Formula	Space group	System	Functional	Remark	Result
Ta5Cu	No. 12	-	SevenNet-l3i5 (machine-learned potential)	doubtful: it relaxed to a cell whose proportions differ from the given one's by over 8%	K_0 193 GPa
Au6AgIn2Sb	Cm	neutral In vacancy (10-fold site), 30-atom cell, from the pure elements	DFT-r2SCAN	-	energy of formation 1.08 eV